Simulation summary

Formula & System & Theory & Remark & Result \\
\hline
the reaction cyclo[CCCHCHCH]* → CHCHCHCC* on Hf/N-terminated HfN(100) & - & rev-vdW-DF2 & not checked against measurements & reaction energy with each species adsorbed separately 0.53 eV \\
α-cristobalite SiO2(101) with 4.9 single silanols per nm² & reaction O-Mg(C5H5)* + N2H4 → O-Mg(NHNH2)* + CpH (co-reactant's ligand exchange; following O-H* + MgCp2 → O-Mg(C5H5)* + CpH; the grafted Mg is bonded to one O and one OH of the surface), 1.63 nm² cell & r2SCAN+rVV10 & not checked against measurements; other bonds change too & ΔE_rxn (separated reactants → separated products) 0.20 eV; reaction energy ΔEr before product desorption, referenced to the separated reactants -0.57 eV; ΔE for desorption of the volatile product 0.77 eV \\
decomposition of chemisorbed or physisorbed CHCOH to surface-bound CCOH and H on Al/Ru-terminated RuAl(110) & - & optB88-vdW//rev-vdW-DF2 & not checked against measurements & reaction energy with each species adsorbed separately 0.30 eV \\
surface reaction Al(N(CH₃)₂)3(ads) + Ti(CH₃)Cl₃(ads) → Al(N(CH₃)₂)3Cl(ads) + Ti(CH₃)Cl₂(ads) on Al-terminated Al₃Ti(110) & - & optB88-vdW//rev-vdW-DF2 & this method puts whole depositions too far uphill & reaction energy with each species adsorbed separately 0.45 eV \\
SiI₃N(CH₃)₂(ads) → N(CH₃)₂(ads) + SiI₃(ads) on HfSi(210) (Si termination, cell axes b < c < a) & - & optB88-vdW//rev-vdW-DF2 & not checked against measurements; an adsorbate has partly split & reaction energy with each species adsorbed separately -0.65 eV \\
amorphous Si2N2O with 1.7 NH2, 3.4 OH and 3.4 NH per nm² & etch step (*O)SiF3 + HCl(g) → *OH + SiClF3(g) (HCl breaking the last Si-O back bond; once the site has reacted with 2 HF; the site also has a dative bond to *NH2), at the Si that starts bonded to F at 1.64, F at 1.64, F at 1.67, N at 1.75 and O at 1.77 Å, whose 1.77 Å bond breaks, 1.18 nm² cell & HSE06-D3(BJ)//r2SCAN+rVV10 & not checked against measurements; its edge-sharing tetrahedra may be unusually reactive; one patch of a glass that a learned potential made; one site of one small amorphous model; the reference surface relaxed to a lower form; the surface is metastable, as it has a lower form & ΔE (separated reactants → separated products) 0.26 eV \\
chlorinated monoclinic HfO₂(1̄11) surface at a Cl coverage of 9.2 nm⁻² & ligand transfer Cl* + HCOOH → HCOO* + HCl, which hands HCOO to a top Hf atom (originally bonded to 4 O and 3 Cl), in-plane supercell area: 1.31 nm2 & RPBE//r2SCAN+rVV10 & not checked against measurements; includes the strain of a crowded layer & net reaction energy including product desorption, relative to the separated reactants, for the lowest-energy surface form found 0.00 eV \\
CH₂CHCH* + O* -> CHCHCH* + OH* on Pt (111) & - & rev-vdW-DF2 & not checked against measurements & reaction energy with each species adsorbed separately 0.17 eV \\
the reaction Al(C2H5)3Cl* → Al(C2H5)2Cl* + C2H5* on Al/Cu-terminated η2-CuAl(001) (axes b < c < a) & - & optB88-vdW//rev-vdW-DF2 & this method puts whole depositions too far uphill & reaction energy with each species adsorbed separately -0.69 eV \\
the reaction CH3CH2OH* → CH3CHOH* + H* on Mo(110) precovered with 2.3 (Cp) per nm² & 1.75 nm² cell & RPBE//rev-vdW-DF2 & not checked against measurements & reaction energy with each species adsorbed separately -0.14 eV \\
reaction Cu(hfac)(cod)* + O* → Cu(cyclo[CH2CH2CHCHCH2CHCHCH])(hfac)* + OH* on Cu(111) & cod: 1,5-cyclooctadiene, hfac: hexafluoroacetylacetonate & rev-vdW-DF2 & this method puts whole depositions too far uphill & reaction energy with each species adsorbed separately -0.13 eV \\
reaction Al(C2H5)* + H* → Al* + C2H6* on Al-terminated D023-ZrAl3(110) & - & RPBE//rev-vdW-DF2 & this method puts whole depositions too far uphill & reaction energy with each species adsorbed separately -0.19 eV \\
dissociation step *W(CH₂)(CH₃)₅ → *W(CH₃)₅ + *CH₂ on the (110) facet of W & - & rev-vdW-DF2 & this method puts whole depositions too far uphill & reaction energy with each species adsorbed separately -1.46 eV \\
reaction Al(EtCp)I* → AlI* + (EtCp)* on Al-terminated NiAl(100) & - & rev-vdW-DF2 & this method puts whole depositions too far uphill; an adsorbate's ring lies on the surface, and has nearly left its metal & reaction energy with each species adsorbed separately -0.92 eV \\
splitting of SiH₃CH₂CHCH₂* into CH₂CHCH₂* and SiH₃* on the (010) face of NiSi terminated by nickel and silicon (b the shortest axis, c the longest) & - & optB88-vdW//rev-vdW-DF2 & not checked against measurements; a pose with a barely broken bond is lower & reaction energy with each species adsorbed separately 0.32 eV \\
the reaction AlFI* → AlI* + F* on Al-terminated Ni2Al3(10-11) & - & rev-vdW-DF2 & this method puts whole depositions too far uphill & reaction energy with each species adsorbed separately -0.28 eV \\
the reaction acac* + NH3* → Hacac* + NH2* on Rh(100) & Hacac: acetylacetone (enol), acac: acetylacetonate & rev-vdW-DF2 & not checked against measurements & reaction energy with each species adsorbed separately -0.20 eV \\
glassy La₂Si₂O₇ & reaction La-O + H2 → La-H + H-O of one molecule with one La-O bond, for one 2.43 Å La–O linkage taken as typical, its attacked La having 8 bonds to O and its outgoing O having 1 to Si and 2 to La, at 108° and 157° to the linkage & r2SCAN on r2SCAN+rVV10 geometries & the same calculation in r2SCAN+rVV10 missed its lab check on reaction energies; a learned potential made the glass; other bonds change too; the search is unsure in glasses with a metal; the attacked bond doesn't fully break & overall reaction energy from the free gas molecule and guest-free glass to the product (negative if downhill) 1.76 eV \\
the reaction Mo(CH3C(CH2)(CH3)N)((CH3)3CN)(N(CH3)2)2* → Mo((CH3)3CN)(N(CH3)2)2* + CH3C(CH2)(CH3)N* on Si-terminated Mo5Si3(110) & - & RPBE//rev-vdW-DF2 & this method puts whole depositions too far uphill & reaction energy with each species adsorbed separately -1.46 eV \\
dissociation of adsorbed Ni(CH₂CHCH₂)₂ into adsorbed Ni(CH₂CHCH₂) and CH₂CHCH₂ on Si-terminated NiSi₂(111) with 15.6 preadsorbed Ni atoms per nm² & periodic surface cell of 1.15 square nanometres & optB88-vdW//rev-vdW-DF2 & this method puts whole depositions too far uphill; an adsorbed state may be short-lived & reaction energy with each species adsorbed separately -0.17 eV \\
amorphous GeS2 & reaction S-S + H2O → S-OH + H-S of one molecule with one S-S bond, at one 2.05 Å bond picked for a low product, with the attacked S bonded to 2 S, and the leaving S to 1 S and 1 Ge at an angle of 98° to the bond & r2SCAN+rVV10 & this method missed its lab check on reaction energies; a learned potential made the glass & overall reaction energy from the free gas molecule and guest-free glass to the product (negative if downhill) 0.56 eV \\
otherwise adsorbate-free InAs(110) surface & reaction CH3* → CH2* + H* (decomposition of an adsorbed fragment; the group's H moves to a surface As atom that is bonded to its site, and its C atom bonds to a surface In atom that is two bonds from its site) at two bonded surface atoms (In-CH3 and As-H), 1.57 nm² simulation cell & RPBE//r2SCAN+rVV10 & not checked against measurements & ΔE_rxn 1.89 eV \\
(2×2) oxygen-covered Ru(0001) surface at 1/4 monolayer coverage in hcp sites & reaction Si2Cl6 → SiCl3* + SiCl3* (dissociative adsorption; SiCl3 = trichlorosilyl), 1.01 nm² simulation cell & RPBE//r2SCAN+rVV10 & not checked against measurements & E_rxn (product vs. separated reactants) -0.34 eV \\
silicon (100) surface in the 2×1 reconstruction with one fluorine atom at each end of every dimer & etch step (*Si)2(*SiF)Si• + SF4(g) → (*Si)2(*SiF)SiF + SF3(g) (the dangling bond taking F from SF4), lateral cell size: 1.18 nm² & rev-vdW-DF2//r2SCAN+rVV10 & not checked against measurements; a structure isn't fully relaxed & ΔE (separated reactants → separated products) -1.62 eV; energy required to desorb the volatile reaction product 0.13 eV \\